DFT results

Formula; Symmetry; Theory; Result
Cs₃Bi₂Cl₉; P3̄m1; r2SCAN+rVV10; "elastic constant C11 26.0 GPa; elastic constant C12 9.9 GPa; elastic constant C13 10.1 GPa; elastic constant C33 29.9 GPa; elastic constant C44 8.7 GPa; elastic constant C14 0.3 GPa"
V₅W₅Cr₂; C2/m; r²SCAN; "interband contribution to ε2 at 3 eV 19; interband contribution to ε2 at 5 eV 19"
NaNb10O18; P21/c; r²SCAN; "shortest Nb–O distance 1.94 Å; shortest Na–O distance 2.73 Å"
Mg4Pd5In; P4/mmm; r²SCAN; "occupation n_4d per Pd atom 9.6; DOS-weighted average of E − EF over occupied Pd 4d states -3.22 eV; occupation n_5s per In atom 1.1; DOS-weighted average of E − EF over occupied In 5s states -6.59 eV; occupation n_5p per In atom 2.3; DOS-weighted average of E − EF over occupied In 5p states -3.68 eV"